Computed values

Crystal  Symmetry  System  Theory  Remark  Result
Sc4As3Se  Pm-3m  -  AM05  -  D(E) averaged from about 0.4 eV below to about 0.4 eV above E_F 0.267 states/eV per atom
LiWF6  Fm-3m  Mg substituting for Li, 1 in 4  r2SCAN+SOC  doubtful: the average over energy may be far from the value at the Fermi level itself, and can even change the other way  D(E) averaged from about 0.4 eV below to about 0.4 eV above E_F 0.693 states/eV per atom
Fe13Ge3  Pm-3m  Sc substituting for Fe (site 1 of 4), 1 in 26  r2SCAN  -  D(E) averaged from about 0.4 eV below to about 0.4 eV above E_F 0.622 states/eV per atom; spin polarization near the Fermi level -39.92 %; net μ_spin per cell 63.17 Bohr magnetons; max. atomic spin moment m_s 2.811 Bohr magnetons
tetragonal ordered Mg0.5Cd0.5S0.5Se0.5  No. 123  -  LDA  -  D(E) averaged from about 0.4 eV below to about 0.4 eV above E_F 0.150 states/eV per atom